monoclinic O$_{13}$V$_{6}$ (space group Cm, no. 8) by r2SCAN+U -> DOS at the Fermi level 0.062 per eV per atom
Ba2Al2O5 (space group Imma) by HSE -> calculated E$_{g}$ (direct) 4.17 eV, calculated E$_{gap}$ with SO coupling 4.17 eV
tetragonal CoMg$_{6}$O$_{8}$Zn (space group P4/mmm, no. 123) by r2SCAN+U -> shear modulus G 119 GPa, E-modulus 291 GPa, Poisson's ratio ν 0.22, theoretical density 4.39 g/cm3, bulk modulus 173 GPa, universal anisotropy factor A$_{U}$ 0.15
NbVNiRh (space group Pmmm) by r²SCAN -> cell volume per atom 13.8 A^3/atom
hexagonal AsO$_{4}$Tl$_{3}$ (space group P6$_{3}$, no. 173) by r²SCAN -> Pugh's ductility index (B/G) 1.23, longitudinal sound velocity v$_{L}$ 1.77 km/s, transverse speed of sound 1.10 km/s, v$_{m}$ 1.21 km/s, characteristic Debye temperature Θ 130 K, κ$_{min}$ 0.29 W/(m K)
monoclinic K$_{3}$Pu$_{2}$Se$_{6}$Y (space group C2/m, no. 12) by HSE -> calculated electronic band gap 2.52 eV
tetragonal CuMg$_{3}$Sc$_{4}$ (space group P4/mmm, no. 123) by r²SCAN -> shear modulus G 30.4 GPa, E-modulus 77.4 GPa, Poisson's ratio ν 0.27, theoretical density 3.00 g/cm3, bulk modulus 55.8 GPa, universal anisotropy factor A$_{U}$ 2.6
Ba2CaV2Si4O14 (space group P1) by r2SCAN+U -> cell volume per atom 13.8 A^3/atom